monoclinic Mg2SnGe2O8 (No. 12) by HSE06 (remark: doubtful: the cell and its end members may not have kept one structure) → energy of mixing from Mg2Ge3O8 and Mg2Sn3O8 in the C2/m structure 23.95 meV/atom